crystal, system, functional, remark, thermodynamic transition level ε(+2/+1) relative to the valence band maximum of amorphous InGaZnO₄ [eV], thermodynamic transition level ε(+2/0) relative to the valence band maximum of amorphous InGaZnO₄ [eV]
near-interface oxygen vacancy in a-SiO₂/a-InGaZnO₄, "z = 6.4 Å into a-InGaZnO₄ (z = 0 at interface 1), bonding neighbors: 1 Ga, 1 In, 1 Zn", r2SCAN, one site in one model; one charge is only metastable; the glass itself may hold the carrier; a nearby site is lower; a lower state of another sort isn't counted; a lower structure may be missing; the same calculation in HSE06 missed its lab check, 2.09, 1.70
an O vacancy near the interface of amorphous Al2O3 on amorphous InGaZnO4, 1.2 Å into the amorphous Al2O3 from interface 1, HISS, one site in one model; one charge is only metastable; includes a wider rearrangement of the stack; a lower structure may be missing; the same calculation in HSE06 missed its lab check, 4.78, 3.86